DFT results

La2Ag3Cu (Pmm2, No. 25)
functional: DFT-r2SCAN
V/N: 23.9 A^3/atom

CsAuTe (Pmma), (001) surface, 21.8 Å film
functional: DFT-r2SCAN
valence band maximum below the vacuum level: 3.58 eV

Mg4La2PtAg (Amm2, No. 38), (010) facet, 4.4 Å thick film
functional: DFT-HSE06
work function Φ: 3.11 eV

CsPbTlBr6 (P312), (11-20) surface, 15.1 Å film
functional: DFT-r2SCAN
calculated band gap: 1.72 eV

Ag7Al (I4/mmm, No. 139), (100) facet, 4.0 Å thick film
functional: EV93
work function Φ: 3.71 eV

TiTa (P4/nmm, No. 129), (001) facet, 19.3 Å thick film
functional: DFT-r2SCAN
work function Φ: 3.26 eV

Zr5Sn3S (P63/mcm, No. 193), neutral vacancy on the zirconium sublattice (8-fold site), 36-atom supercell, referenced to the pure elements
functional: r2SCAN+SOC
remark: doubtful: it includes the strain energy of another functional's geometry
defect formation energy: 2.70 eV

Y5GeTe4 (I4/m, No. 87), (001) facet, 12.0 Å thick film
functional: DFT-r2SCAN
nearest-neighbor distance averaged over all atoms: 2.921 Å
slab thickness between the outermost nuclei: 9.656 Å
shortest nearest-neighbor distance: 2.780 Å